The Ag_Ti defect in Cu3Au-type TiPt₃ (1/8 substitution) was studied in rMS-RPBEl (remark: doubtful), where its mean density of states in a window of roughly ±0.4 eV centred on EF equals 0.437 states/eV per atom.
Within DFT-HSE06, Hf3PtCu2Zn3 in P-62m is found to have a computed electronic band gap of 0.00 eV.
Within DFT-HSE06, the neutral V_N defect in Ca₃GeN₃ in #148 (periodic cell with 28 atoms) is found to have a computed largest gap near EF of 0.654 eV, a computed HOMO-LUMO energy gap ΔEHL of 0.654 eV, a net spin magnetic moment per cell of 1 Bohr magnetons and a highest spin moment of any atom of 0.027 Bohr magnetons.
The Cu_Ir defect in NiAs-type IrSb (1/24 substitution) was studied in DFT-HSE06, where its mean density of states in a window of roughly ±0.4 eV centred on EF equals 0.356 states/eV per atom.
Within r²SCAN+SOC, the (1 1 0) Ag₂Cu₃Al₈ surface in #65 (20.5 Å thin film) is found to have a specific surface energy of 1.13 J/m^2.
Within DFT-PBEsol, the Zn_Ga defect in W₃Ga in #223 (1/8 substitution) is found to have a mean density of states in a window of roughly ±0.4 eV centred on EF of 0.365 states/eV per atom.
Within HISS, Ag₇Cu₂ in #12 is found to have a computed electronic band gap of 0.00 eV.
Within PBEsol+SOC, Co substituting for Sn in Ruddlesden-Popper Ba2SnO4 in I4/mmm (1 in 5) is found to have a net spin magnetic moment per cell of 0.999 Bohr magnetons, a highest spin moment of any atom of 0.790 Bohr magnetons and a maximum absolute m_orb over all atomic sites of 0.519 Bohr magnetons.
Within DFT-r2SCAN, the (0 0 1) CsVSe₂ surface in #15 (5.3 Å thin film) is found to have a magnetic moment per atom of 0.50 μ_B/atom.
Cs₂AgCoCl₆ in #164 was studied in rSCAN (remark: doubtful: it includes the strain energy of another functional's geometry), where its E_f equals -1.40 eV/atom.
Within rev-vdW-DF2, the neutral V_Pd defect (3-fold site) in Sr₃Pd₄Bi₂Sb₂ in #164 (periodic cell with 44 atoms) is found to have a mean density of states in a window of roughly ±0.4 eV centred on EF of 0.351 states/eV per atom.
Within SCAN, Fe₃Pd₂ in #123 (remark: doubtful: it includes the strain energy of another functional's geometry) is found to have an E_f of -0.15 eV/atom.
Within DFT-r2SCAN, the neutral Alᵢ defect in Ti₂Al₅ in #139 (35-atom simulation cell, Ti-rich chemical potentials) is found to have an energy of formation of 3.22 eV.
Pd₄AsN₇ in #146 was studied in PET-MAD-S 1.6 (machine-learned potential), where its isotropic shear modulus μ (Hill approximation) equals 18.33 GPa, its Young's modulus E in the Hill approximation equals 51.60 GPa, its highest Gamma-point phonon wavenumber of the calculated cell equals 1563 1/cm, its ΔH_mix relative to PdN₂ (Pa3̄) and PdAs₂ (Pa3̄) equals 86.98 meV atom⁻¹, its ν_VRH equals 0.408 and its longitudinal wave velocity of the polycrystalline aggregate equals 4.137 km s⁻¹.
Nb₄W₂C₅ in #5 was studied in SevenNet-l3i5 (machine-learned potential), where its isotropic shear modulus μ (Hill approximation) equals 93.92 GPa, its Young's modulus E in the Hill approximation equals 248.0 GPa and its ν_VRH equals 0.320.
the (0001) CoNi₂ surface in #164 (12.0 Å thin film) was studied in EAM (force field), where its specific surface energy equals 1.80 J/m^2.
Within SG4, AlO in #139 is found to have an elastic stiffness coefficient c11 of 171.5 GPa, an elastic stiffness coefficient c12 of 217.3 GPa, an elastic stiffness coefficient c13 of 63.50 GPa, an elastic stiffness coefficient c33 of 205.7 GPa and an elastic stiffness coefficient c44 of 44.07 GPa.
The neutral Pt_Ni defect (next to 4 Co, 4 Ni and 4 Pt) in Co₃Pt₂Ni₃ in #115 (periodic cell with 32 atoms) was studied in DFT-PBEsol, where its mean density of states in a window of roughly ±0.4 eV centred on EF equals 1.222 states/eV per atom, its spin polarisation in the vicinity of the Fermi level equals -51.58 %, its net spin magnetic moment per cell equals 31.68 Bohr magnetons and its highest spin moment of any atom equals 1.832 Bohr magnetons.
KCu2NbSe4 in Pm was studied in r²SCAN50, where its computed largest gap near EF equals 4.755 eV and its computed HOMO-LUMO energy gap ΔEHL equals 4.755 eV.
Within DFT-r2SCAN, the neutral Pb_Sc defect in ScPd₂Pb in #225 (periodic cell with 32 atoms) is found to have a mean radial shift ⟨Δr⟩ of the defect's first neighbours (negative if inward) of 0.127 Å and a largest displacement magnitude among host-lattice atoms of 0.127 Å.
The Ba_Rb defect in Cs₃RbBr₄ in #139 (1/5 substitution) was studied in optB88-vdW, where its computed largest gap near EF equals 4.005 eV and its computed HOMO-LUMO energy gap ΔEHL equals 0.000 eV.
CaPb₂Te₃ in #164 was studied in DFT (LDA), where its me* equals 0.15 m0.
Y₄PtSe₂S in #10 was studied in vdW-DF2, where its mean density of states in a window of roughly ±0.4 eV centred on EF equals 0.595 states/eV per atom.
Pd₄Ni₄Pt in #139 was studied in EAM (force field), where its isotropic shear modulus μ (Hill approximation) equals 52.60 GPa, its Young's modulus E in the Hill approximation equals 143.3 GPa, its elastic stiffness coefficient c11 equals 259.6 GPa, its elastic stiffness coefficient c12 equals 107.5 GPa, its elastic stiffness coefficient c13 equals 154.8 GPa and its elastic stiffness coefficient c33 equals 204.8 GPa.